{"formula": "ordered PtSSe0.5Te0.5", "sg": "Cm, No. 8", "xc": "PET-OMat-S (machine-learned potential)", "remark": "doubtful: it relaxed to a cell whose proportions differ from the given one's by over 8%", "atomic volume [Å³ per atom]": 22.0}
{"formula": "O4WZn(001) surface", "sg": "P2/c, No. 13", "case": "10.0 Å thin film", "xc": "RPBE", "E_vac − E_VBM [eV]": 7.62}
{"formula": "double perovskite AgCl6K2Sb", "xc": "HSE06@PBE", "computed E_gap [eV]": 2.10}
{"formula": "ZrSn3Se3S5", "sg": "P1", "xc": "LDA", "remark": "doubtful: it includes the strain energy of another functional's geometry", "ΔE_f [eV per atom]": -0.65}